HSE run on TaCo (P4/mmm) (remark: doubtful: a missing or small moment may come from starting with too little spin, or none) finished: electronic density of states near the Fermi level (within about 0.2 eV) = 0.739 states/eV per atom, Fermi velocity averaged over the Fermi surface = 5.687 10⁵ m/s